Computed values

Calculations on CH at an sulfur site in freestanding monolayer 2H-MoS2 with rev-vdW-DF2 yield a most stable charge with Fermi level in mid gap of -1 e.

Calculations on Sb_Se in free-standing monolayer 2H-WSe2 with HSE06 hybrid DFT yield a most stable charge with Fermi level in mid gap of -1 e, a highest stable charge of 0.00 e and a lowest stable charge of -1 e.

With HSE06 hybrid DFT, we obtain for substrate-free 1L 2H-MoSe2 with one Cu adatom a most stable charge with Fermi level in mid gap of 1 e, a highest stable charge of 1 e and a lowest stable charge of 0.00 e.